First-principles data

crystal & case & theory & remark & O 1s XPS peak position on a binding-energy scale zeroed at the adsorbate-free surface's vacuum level and calibrated with one measured line [eV] & O 1s binding energy shift relative to the substrate peak [eV] \\
\hline
hydroxylated α-Al2O3(0001) slab carrying 15.3 bridging OH groups per square nanometer of surface & surface O atom (bonded to H and 2 Al, and to Zr of the adsorbate; donating 2 H bonds to O; level with the adsorbate-free surface's top heavy atom; one of 2 alike) beside the adsorbed product of the step O-H* + ZrCl4 → O-ZrCl3* + HCl, adsorbed at a surface density of 0.73 × 10¹⁴ per cm² & PBEsol ΔSCF on r2SCAN+rVV10 geometries & its lab check passed, but had no case like this; the product may have lower forms & 535.90 & 1.56 \\
hydroxylated α-cristobalite SiO2(101) (single silanols, 4.9 OH/nm²) & surface O atom (bonded to Si; accepting an H bond from N, accepting 2 H bonds from O; level with the adsorbate-free surface's top heavy atom) beside reacted HNEt2 (turned into C4H12N (with H from the slab, with no bond to the surface)), adsorbed at a surface density of 0.61 × 10¹⁴ per cm² & HSE06 ΔSCF on r2SCAN+rVV10 geometries & its lab check passed, but had no case like this; other products may be lower & 535.67 & -2.28 \\